Calculated properties

V3SiC (space group Pnma) by DFT (PBEsol) → lowest optical phonon at the zone centre (negative if imaginary) 123.5 cm⁻¹
tetragonal CuRbFCl2 (space group I4/mcm) by PET-MAD-S 1.6 (machine-learned potential) → lowest optical phonon at the zone centre (negative if imaginary) -34.71 cm⁻¹
hexagonal VTi2C (space group P63/mmc) by PET-OMat-S (machine-learned potential) → lowest optical phonon at the zone centre (negative if imaginary) 57.17 cm⁻¹
orthorhombic AgW3 (space group Immm) by PET-OMat-S (machine-learned potential) → lowest optical phonon at the zone centre (negative if imaginary) 83.84 cm⁻¹
cubic SnCoRhTi (space group F-43m) by PET-OMat-S (machine-learned potential) (remark: not the ground state) → lowest optical phonon at the zone centre (negative if imaginary) 153.2 cm⁻¹
rhombohedral Ni2TiZrGe2 (space group R3m) by MACE-MPA-0 (machine-learned potential) → lowest optical phonon at the zone centre (negative if imaginary) 111.8 cm⁻¹
monoclinic PtSnS2Se2 (space group Cm) by rVV10 → lowest optical phonon at the zone centre (negative if imaginary) 80.83 cm⁻¹
orthorhombic Cu5Sc6Mg (space group Cmmm) by DFT (PBEsol) → lowest optical phonon at the zone centre (negative if imaginary) 46.18 cm⁻¹
orthorhombic ZrHf2O (space group Pnna) by DFT (PBEsol) → lowest optical phonon at the zone centre (negative if imaginary) 72.43 cm⁻¹
Ni3AuSn6 (space group R-3m) by MACE-MPA-0 (machine-learned potential) → lowest optical phonon at the zone centre (negative if imaginary) 49.11 cm⁻¹
tetragonal PtCoFe2 (space group I-4m2) by SevenNet-l3i5 (machine-learned potential) → lowest optical phonon at the zone centre (negative if imaginary) 109.6 cm⁻¹
rhombohedral NiSrH6 (space group R-3m) by DFT (PBEsol) → lowest optical phonon at the zone centre (negative if imaginary) 110.9 cm⁻¹
tetragonal AlCuFe (space group P4/nmm) by PET-OMat-S (machine-learned potential) → lowest optical phonon at the zone centre (negative if imaginary) 127.9 cm⁻¹
tetragonal Cu5Au4Pt (space group P4/mmm) by DFT (PBEsol) → lowest optical phonon at the zone centre (negative if imaginary) 38.85 cm⁻¹
tetragonal Au8Ge (space group I4/mmm) by PET-OMat-S (machine-learned potential) → lowest optical phonon at the zone centre (negative if imaginary) 33.06 cm⁻¹
orthorhombic SnLa3Sb2 (space group Immm) by DFT (PBEsol) → lowest optical phonon at the zone centre (negative if imaginary) 56.55 cm⁻¹